DFT results

1. O vacancy with 2 added H atoms near the amorphous HfO₂/amorphous In₃GaZn₂O₈ interface, 0.0 Å into the a-HfO₂ from interface 2: r²SCAN (remark: one site in one model; one charge is only metastable; includes a wider rearrangement of the stack; the same calculation in HSE06 missed its lab check) transition level above valence band of amorphous In3GaZn2O8 (+2/0) 2.45 eV
2. missing O atom near the interface of amorphous Al₂O₃ with amorphous In₃GaZn₂O₈, at a depth of 6.8 Å in amorphous In₃GaZn₂O₈ from interface 1, with 1 Ga, 1 In and 2 Zn nearest neighbors: TASK (remark: one site in one model; a metastable level in HSE06; the glass itself may hold the carrier; includes a wider rearrangement of the stack; not converged with the cell's size; an unsure charge correction; a lower structure may be missing; the same calculation in HSE06 missed its lab check) transition level above valence band of amorphous In3GaZn2O8 (+2/+1) 1.22 eV